Simulation summary

ScRhW<sub>3</sub>O<sub>12</sub> (space group R-3), (10-14) facet; r2SCAN meta-GGA; γ<sub>surf</sub>: 0.7 J/m2
BeMn<sub>8</sub>SiB<sub>10</sub>O<sub>24</sub>Te<sub>2</sub> (space group P-4), (101) facet; r2SCAN+U (remark: may be polar); γ<sub>surf</sub>: 1.0 J/m2
Ni<sub>5</sub>P<sub>4</sub> (pentanickel tetraphosphide) (space group P3m1), (01-12) facet, no spin; r2SCAN meta-GGA (remark: perhaps lowered by a distortion); γ<sub>surf</sub>: 0.9 J/m2
Zr<sub>3</sub>Re<sub>3</sub>Si<sub>2</sub>B (space group P-62m), (11-21) facet; r2SCAN meta-GGA; γ<sub>surf</sub>: 2.6 J/m2
Be<sub>3</sub>Zn<sub>3</sub>P<sub>4</sub> (space group Pmm2), (114) facet; DFT (PBEsol); γ<sub>surf</sub>: 0.7 J/m2
Mn<sub>2</sub>Be (space group I4/mcm), (100) facet; r2SCAN meta-GGA; γ<sub>surf</sub>: 2.4 J/m2
Ti2TcO6 (space group Imm2), (100) surface; r2SCAN meta-GGA; γ<sub>surf</sub>: 0.9 J/m2
U<sub>2</sub>ZnGa<sub>3</sub> (space group P6<sub>3</sub>/mmc), (21-30) facet; r2SCAN meta-GGA; γ<sub>surf</sub>: 1.3 J/m2
Zr3Cd2B4 (space group R-3m), (0001) surface; r2SCAN meta-GGA; γ<sub>surf</sub>: 1.0 J/m2
Nb<sub>2</sub>O<sub>3</sub> (niobium(III) oxide) (space group C2/c), (10-1) facet; r2SCAN meta-GGA; γ<sub>surf</sub>: 1.6 J/m2
NiTe<sub>2</sub> (nickel ditelluride) (space group Fd-3m), (311) facet, no spin; r2SCAN+rVV10; γ<sub>surf</sub>: 0.6 J/m2
Na<sub>5</sub>LiB<sub>6</sub>O<sub>12</sub> (space group P1), (001) facet; r2SCAN meta-GGA; γ<sub>surf</sub>: 0.7 J/m2